Simulation summary

With r2SCAN+U, with HSE06's ε∞, we obtain for Na14Cu7Ti5Sn2O28 [#10] a highest Γ-point phonon frequency including LO–TO splitting of 674 cm-1 and a birefringence Δn at zero frequency of 3.16.
Calculations on TiGeWO6 [#65] with r2SCAN, with HSE06's ε∞ yield a highest Γ-point phonon frequency including LO–TO splitting of 903 cm-1.
With r2SCAN+U, with HSE06's ε∞, we obtain for CdVO3 [P-1] a highest Γ-point phonon frequency including LO–TO splitting of 827 cm-1 and a maximum refractive index n over all polarization directions of 2.39.
Calculations on manganese gallium vanadium oxide (MnGaV2O8) [#2] with r2SCAN+U, with HSE06's ε∞ yield a highest Γ-point phonon frequency including LO–TO splitting of 1045 cm-1 and a birefringence Δn at zero frequency of 1.91.
With r2SCAN+U, with HSE06's ε∞, we obtain for neptunium tungsten oxide (NpWO6) [#75] a highest Γ-point phonon frequency including LO–TO splitting of 957 cm-1 and a maximum refractive index n over all polarization directions of 2.36.
With r2SCAN+U, with PBEsol+U's ε∞, we obtain for FeTi4Ge2TaO16 [#12] a highest Γ-point phonon frequency including LO–TO splitting of 846 cm-1 and a birefringence Δn at zero frequency of 3.22.
Calculations on Mg3NiO4 [Pm-3m] with r2SCAN+U, with HSE06's ε∞ yield a highest Γ-point phonon frequency including LO–TO splitting of 681 cm-1.
Calculations on copper niobium oxide (CuNb2O6) [#14] with r2SCAN+U, with HSE06's ε∞ yield a highest Γ-point phonon frequency including LO–TO splitting of 891 cm-1 and a birefringence Δn at zero frequency of 1.21.
With r2SCAN+U+rVV10, with HSE06's ε∞, we obtain for copper aluminum oxide (Cu2AlO3) [#59] a highest Γ-point phonon frequency including LO–TO splitting of 908 cm-1 and a total bandwidth of hyperbolic dispersion of 388 cm-1.
Calculations on calcium vanadium oxide (CaVO3) [#2] with r2SCAN+U, with HSE06's ε∞ yield a highest Γ-point phonon frequency including LO–TO splitting of 846 cm-1 and a maximum refractive index n over all polarization directions of 2.19.
Calculations on aluminum vanadium oxide (Al2VO5) [#15] with r2SCAN, with HSE06's ε∞ yield a highest Γ-point phonon frequency including LO–TO splitting of 932 cm-1 and a birefringence Δn at zero frequency of 0.86.
With r2SCAN+U, with HSE06's ε∞, we obtain for La2Gd2Cu2MnO10 [#14] a highest Γ-point phonon frequency including LO–TO splitting of 704 cm-1 and a maximum refractive index n over all polarization directions of 2.38.
With r2SCAN+U, with HSE06's ε∞, we obtain for Fe2TiO5 [Cmcm] a highest Γ-point phonon frequency including LO–TO splitting of 847 cm-1 and a maximum refractive index n over all polarization directions of 2.29.
Calculations on Cu(BF4)F [P21/c] with r2SCAN+U+rVV10, with HSE06's ε∞ yield a highest Γ-point phonon frequency including LO–TO splitting of 1251 cm-1 and a total bandwidth of hyperbolic dispersion of 477 cm-1.
Calculations on Ca4FeAl5Si6O24(OH)2 [Pm] with r2SCAN+U, with HSE06's ε∞ yield a highest Γ-point phonon frequency including LO–TO splitting of 3515 cm-1 and a birefringence Δn at zero frequency of 1.45.
Calculations on CuTa2O6 [C2/m] with r2SCAN+U, with HSE06's ε∞ yield a highest Γ-point phonon frequency including LO–TO splitting of 788 cm-1.
With r2SCAN, with HSE06's ε∞, we obtain for barium scandium iridium oxide (Ba3Sc2IrO9) [#164] a highest Γ-point phonon frequency including LO–TO splitting of 772 cm-1 and a maximum refractive index n over all polarization directions of 2.30.
Calculations on chromium tungsten oxide (CrWO5) [#85] with r2SCAN+U, with HSE06's ε∞ yield a highest Γ-point phonon frequency including LO–TO splitting of 1001 cm-1 and a birefringence Δn at zero frequency of 5.08.
With r2SCAN+U, with PBEsol+U's ε∞, we obtain for FeTi2NbO8 [Amm2] a highest Γ-point phonon frequency including LO–TO splitting of 828 cm-1 and a birefringence Δn at zero frequency of 5.57.
With r2SCAN, with HSE06's ε∞, we obtain for iron gallium nitride (FeGa2N3) [#36] a highest Γ-point phonon frequency including LO–TO splitting of 729 cm-1.
With r2SCAN+U, with HSE06's ε∞, we obtain for sodium nickel titanium oxide (Na2NiTiO4) [#57] a highest Γ-point phonon frequency including LO–TO splitting of 708 cm-1 and a birefringence Δn at zero frequency of 2.57.
With r2SCAN+U, with HSE06's ε∞, we obtain for Fe4B6O13 [#9] a highest Γ-point phonon frequency including LO–TO splitting of 1430 cm-1 and a negative-permittivity bandwidth in the 770–1250 cm⁻¹ range of 10 cm-1.
Calculations on gadolinium copper oxide (Gd3CuO6) [#2] with r2SCAN+U, with HSE06's ε∞ yield a highest Γ-point phonon frequency including LO–TO splitting of 673 cm-1 and a maximum refractive index n over all polarization directions of 2.34.
With r2SCAN+U, with HSE06's ε∞, we obtain for NiWO(PO4)2 [#62] a highest Γ-point phonon frequency including LO–TO splitting of 1245 cm-1 and a maximum refractive index n over all polarization directions of 1.86.
Calculations on nickel hafnium oxide (NiHfO3) [#148] with r2SCAN+U, with HSE06's ε∞ yield a highest Γ-point phonon frequency including LO–TO splitting of 696 cm-1.
Calculations on Gd4W4SiO20 [#88] with r2SCAN, with HSE06's ε∞ yield a highest Γ-point phonon frequency including LO–TO splitting of 959 cm-1 and a negative-permittivity bandwidth in the 770–1250 cm⁻¹ range of 79 cm-1.
With r2SCAN+U, with HSE06's ε∞, we obtain for Na3CaFe2(PO4)3 [#12] a highest Γ-point phonon frequency including LO–TO splitting of 1178 cm-1 and a reciprocal effective permittivity for polarons (1/ε∞ − 1/ε0) of 0.290.
With r2SCAN, with HSE06's ε∞, we obtain for Sc6IrO12 [R-3] a highest Γ-point phonon frequency including LO–TO splitting of 770 cm-1 and a maximum refractive index n over all polarization directions of 2.31.
Calculations on calcium cobalt titanium oxide (CaCo3Ti4O12) [#204] with r2SCAN+U, with HSE06's ε∞ yield a highest Γ-point phonon frequency including LO–TO splitting of 780 cm-1 and a maximum refractive index n over all polarization directions of 2.38.
Calculations on calcium cobalt titanium oxide (CaCoTi2O6) [#137] with r2SCAN+U, with PBEsol+U's ε∞ yield a highest Γ-point phonon frequency including LO–TO splitting of 780 cm-1 and a maximum refractive index n over all polarization directions of 2.67.
With r2SCAN+U, with HSE06's ε∞, we obtain for FeSbO4 [#109] a highest Γ-point phonon frequency including LO–TO splitting of 773 cm-1.
Calculations on InWO4 [Cmmm] with r2SCAN+U, with HSE06's ε∞ yield a highest Γ-point phonon frequency including LO–TO splitting of 843 cm-1 and a birefringence Δn at zero frequency of 2.43.